Compound & Symmetry & Case & Theory & Frequency below which heat is carried (50%) [cm-1] & Frequency below which heat is carried (90%) [cm-1] \\
\hline
wurtz-stannite Li$_2$CdSiS$_4$ & - & 300 K & r²SCAN & 33 & 101 \\
NaInGe2O6 & C2/c & at 600 K & r²SCAN & 54 & 227 \\
CrAsSe3 & Pnma & at 600 K & r²SCAN+rVV10 & 57 & 120 \\
monoclinic La$_2$MgPtO$_6$ & P2$_1$/c & 600 K & r²SCAN & 53 & 155 \\
CaMnGeO4 & Pnma & at 300 K & r²SCAN+U & 55 & 143 \\
tetragonal Be$_2$SeS & P-4m2 & 600 K & r²SCAN & 93 & 208 \\
orthorhombic Sr$_2$CeO$_4$ & Pbam & 600 K & r²SCAN & 62 & 172 \\
rhombohedral RbTbS$_2$ & R-3m & 600 K & r²SCAN+rVV10 & 55 & 106 \\
hexagonal La2O3 & P-3m1 & at 300 K & r²SCAN & 64 & 248 \\
monoclinic Ba$_2$YBiO$_6$ & C2/m & 300 K & r²SCAN & 76 & 273 \\
orthorhombic AgSbS$_2$ & Pnma & 300 K & r²SCAN+rVV10 & 29 & 151 \\
TbOCl & P4/nmm & at 300 K & r²SCAN & 83 & 427 \\
rhombohedral CaIr(BO$_3$)$_2$ & R-3 & 600 K & r²SCAN & 80 & 201 \\
BiBO3 & P21/c & at 600 K & r²SCAN & 43 & 319 \\
rhombohedral Ba$_6$SnNb$_4$O$_{18}$ & R-3m & 600 K & r²SCAN & 48 & 296 \\
Ba3Zn5In2O11 & F-43m & at 300 K & r²SCAN & 43 & 86 \\
orthorhombic Ca$_5$Sb$_2$Te$_2$ & Cmce & 300 K & r²SCAN+rVV10 & 35 & 110 \\
trigonal ZnCoTeO$_6$ & P-31c & 300 K & r²SCAN+U & 70 & 208 \\
orthorhombic Ba$_3$ThSe$_7$ & Imm2 & 600 K & r²SCAN+rVV10 & 31 & 80 \\
orthorhombic Ca$_3$AlN$_3$ & Cmce & 600 K & r²SCAN & 73 & 236 \\
orthorhombic NaSmGeO$_4$ & Pnma & 600 K & r²SCAN & 51 & 168 \\
6H-CdI$_2$ & P3m1 & 300 K & r²SCAN+rVV10 & 28 & 63 \\
monoclinic Ca$_2$ZnBiAs & P2$_1$/m & 300 K & r²SCAN+rVV10 & 29 & 95 \\
monoclinic Ag$_2$Cr$_2$RhS$_6$ & C2/m & 300 K & r²SCAN & 65 & 146 \\